Simulation summary

PET-OMAD-S+D3(BJ) (machine-learned potential) run on In3GaTe4 [P3m1] finished: shear modulus (Hill average) = 15.26 GPa, Young's modulus (Hill average) = 39.30 GPa, elastic constant C11 = 56.11 GPa, elastic constant C12 = 23.46 GPa, elastic constant C13 = 17.63 GPa, elastic constant C33 = 49.73 GPa
PET-OMat-S (machine-learned potential) run on Fe2CoCu [Pmmm] finished: shear modulus (Hill average) = 52.25 GPa, Young's modulus (Hill average) = 140.0 GPa, Poisson's ratio (Hill average) = 0.340, longitudinal speed of sound in a polycrystal = 5.033 km/s, transverse speed of sound in a polycrystal = 2.479 km/s, elastic Debye temperature = 367.8 K
PET-OMat-S (machine-learned potential) run on CuPdNiZn [F-43m] finished: shear modulus (Hill average) = 41.38 GPa, Young's modulus (Hill average) = 113.8 GPa, elastic constant C11 = 167.9 GPa, elastic constant C12 = 144.6 GPa, elastic constant C44 = 89.54 GPa, Poisson's ratio (Hill average) = 0.376
LDA run on InAl2NAs2 [I-4m2] finished: shear modulus (Hill average) = 37.49 GPa, Young's modulus (Hill average) = 98.40 GPa, elastic constant C11 = 155.0 GPa, elastic constant C12 = 69.71 GPa, elastic constant C13 = 67.46 GPa, elastic constant C33 = 94.66 GPa
SevenNet-0 (machine-learned potential) run on RuCoNi2Al4 [R-3m] finished: shear modulus (Hill average) = 45.91 GPa, Young's modulus (Hill average) = 126.6 GPa, elastic constant C11 = 251.2 GPa, elastic constant C12 = 138.1 GPa, elastic constant C13 = 126.2 GPa, elastic constant C33 = 278.4 GPa
SevenNet-0 (machine-learned potential) run on TiSiO4 [P2] finished: shear modulus (Hill average) = 22.47 GPa, Young's modulus (Hill average) = 60.27 GPa, Poisson's ratio (Hill average) = 0.341, longitudinal speed of sound in a polycrystal = 6.388 km/s, transverse speed of sound in a polycrystal = 3.138 km/s, elastic Debye temperature = 408.2 K
PBEsol run on Mg3ZnSe4 [C2/m] finished: shear modulus (Hill average) = 42.31 GPa, Young's modulus (Hill average) = 105.3 GPa, Poisson's ratio (Hill average) = 0.245, longitudinal speed of sound in a polycrystal = 5.127 km/s, transverse speed of sound in a polycrystal = 2.980 km/s
MACE-MPA-0 (machine-learned potential) run on PtAs2 [Pa-3] finished: shear modulus (Hill average) = 71.36 GPa, Young's modulus (Hill average) = 183.3 GPa, elastic constant C11 = 261.7 GPa, elastic constant C12 = 81.19 GPa, elastic constant C44 = 60.95 GPa, Poisson's ratio (Hill average) = 0.284